DFT-PBEsol predicts that a supported Au_2 cluster on bare RuO₂(110) (lowest flat-lying form) (remark: the slab's magnetism may be an artefact) has a d_min(Au-Au) in the cluster of 2.50 Å, a distance to the nearest surface O atom of 2.12 Å, a net Bader charge of the cluster of 0.27 e, a sum of the Hirshfeld spin moments of the cluster atoms of 0.0 μB and an adhesion energy relative to the free cluster frozen in its supported geometry (positive = bound) of 2.82 eV. r2SCAN+rVV10 gives a supported Au_3 cluster on bare NiAl(110) (lowest flat-lying form) a d_min(Au-Au) in the cluster of 2.86 Å, a distance to the nearest surface Al atom of 2.53 Å, a net Bader charge of the cluster of -2.00 e, a sum of the Hirshfeld spin moments of the cluster atoms of 0.0 μB and an adhesion energy relative to the free cluster frozen in its supported geometry (positive = bound) of 7.77 eV.